Simulation summary

DFT-r2SCAN gives the 193Ir Mössbauer spectrum of Sc3Ir2Ga9 (Immm) an Ir IS vs. Ir metal of -0.68 mm/s.
DFT-r2SCAN predicts that Sr2PrSbO6 (P21/c) has an incompressibility of 134 GPa.
r2SCAN+rVV10 gives SrPt2SnBi (P2_1/m) a plasma frequency ωp of 3.78 eV, a Fermi velocity vF (rms) of 5.35 ×10⁵ m/s, an electrical resistivity times electron MFP of 20.3 ×10⁻¹⁶ Ω m², a ħω_p,min of 2.53 eV, a largest principal plasma frequency of 4.43 eV and a ρ0λ along the best axis of 14.5 ×10⁻¹⁶ Ω m².
r2SCAN+rVV10 shifted to the HSE06 gap predicts that Rb2CdGeBr6 (R-3) has a refractive index perpendicular to the c axis at 589 nm of 2.25 and a refractive index nc at 589 nm of 2.23.
r2SCAN+rVV10 shifted to the HSE06 gap predicts that RbPbAsCl6 (P312) has a direct absorption edge (α = 1 μm⁻¹) of 4.06 eV, a theoretical absorption onset relative to the band gap of 0.11 eV, a direct absorption edge (α = 10 μm⁻¹) of 4.29 eV, a direct-transition absorption coefficient α(589 nm) of 0.00 per μm and a maximum theoretical PV efficiency for a 0.5-micrometer-thick absorber (direct absorption only) of 0.0 %.
DFT-r2SCAN predicts that MnPaTeS2 (P2_1/m) has a spacing between the uppermost valence band and the next one of like spin of 0.27 eV.
r2SCAN with spin–orbit coupling predicts that FrK2Sb (Fm-3m) has a valence-band split-off energy of 0.57 eV, a valence-band spin-splitting energy of 0.00 meV, a coefficient α of the SOC-induced valence-band spin splitting of 0.00 eV Å, a conduction band spin-splitting energy of 0.00 meV and a k-linear conduction-band spin-splitting coefficient of 0.00 eV Å.
DFT-r2SCAN gives TaRh3Zn2 (Cmmm) (remark: metallic, and in good metals electrons carry most of the heat) a ratio of bulk modulus to shear modulus of 2.78, a longitudinal speed of sound of 5.11 km/s, a shear-wave speed cs of 2.52 km/s, a mean sound velocity vm of 2.83 km/s, a θD of 348 K and a minimum lattice thermal conductivity κ_min of 0.96 W/m-K.
r2SCAN+rVV10 predicts that NaTlCuBr3 (P2_1/m) has an energy separation between the two highest valence bands of 0.10 eV.
DFT-HSE06 predicts that Li2Pb(OH)6 (P2_1/c) has a theoretical band gap Eg of 4.2 eV.
DFT-r2SCAN predicts that La3Ga2Sn2 (Immm) has a volume of 29 Å³ per atom.
DFT-r2SCAN predicts that Cu5Ag (Cmmm) has an average interband ε₂ between 800 and 2500 nm of 2.0.
DFT-r2SCAN gives Pr9Ga4 (I4/m) an ε1 at 633 nm of -1.8 and a dielectric loss factor ε″ at 633 nm wavelength of 23.
r2SCAN+rVV10 predicts that KBe2NpBr8 (R-3) has a spacing between the uppermost valence band and the next one of like spin of 0.07 eV and an energy separation between the spin-up and spin-down valence-band maxima of 0.78 eV.
DFT-r2SCAN gives Y3Si4 (Cmcm) an average interband ε₂ between 800 and 2500 nm of 28.
DFT-r2SCAN predicts that YMgPd2 (Fm-3m) has a reflectance at 450 nm of 31 %, a reflectance at 550 nm of 52 %, a reflectance at 633 nm of 58 % and a reflectance at 650 nm of 68 %.
r2SCAN+U gives Lu3U2O10 (C2/m) a 5d-projected electron count per Lu site in the occupied bands of 1.1, a centroid of the occupied Lu 5d PDOS (E_VBM = 0) of -4.28 eV, a 4f-projected electron count per Lu site in the occupied bands of 14, a centroid of the occupied Lu 4f PDOS (E_VBM = 0) of -3.12 eV, a 6d-projected electron count per U site in the occupied bands of 1.5 and a centroid of the occupied U 6d PDOS (E_VBM = 0) of -5.07 eV.
DFT-r2SCAN predicts that La4CuGa3 (P4/mmm) has a La 5d partial density of states at the Fermi level per eV per La atom of 0.81, a La 4f partial density of states at the Fermi level per eV per La atom of 0.094, a Cu 3d partial density of states at the Fermi level per eV per Cu atom of 0.14, a Ga 4s partial density of states at the Fermi level per eV per Ga atom of 0.033 and a Ga 4p partial density of states at the Fermi level per eV per Ga atom of 0.40.
DFT-r2SCAN predicts that Sc6AlTe2 (P-62m) has an elastic tensor component C11 of 129 GPa, an elastic tensor component C12 of 56.9 GPa, an elastic tensor component C13 of 45.5 GPa, an elastic tensor component C33 of 98.8 GPa and an elastic tensor component C44 of 53.4 GPa.
DFT-r2SCAN predicts that La2Pt4Zn3In (P-4m2) has a CIELAB lightness of 76, a CIELAB red-green coordinate a* of 6, a b* value of 7 and a chroma C* of 9.
r2SCAN shifted to the HSE06 gap with spin–orbit coupling predicts that BiScWO6 (P-31c) has a RI (long-wavelength limit) of 2.40, an ion-clamped dielectric constant of 5.78, a 589 nm refractive index of 2.56, a birefringence Δn at long wavelengths of 0.015, a birefringence at 589 nm of 0.004 and a direct absorption edge (α = 1 μm⁻¹) of 2.94 eV.
DFT-r2SCAN gives Ca8AuSn2 (C2/m) an average Bader volume per Ca atom of 19.3 Å³, an average Bader volume per Au atom of 70.4 Å³ and an average Bader volume per Sn atom of 63.9 Å³.
DFT-r2SCAN gives MnIrGe (P-62m) an incompressibility of 166 GPa.
r2SCAN+rVV10 gives Rb2NdYSe4 (P2/m) (remark: 4f levels left out) a theoretical band gap Eg of 2.2 eV.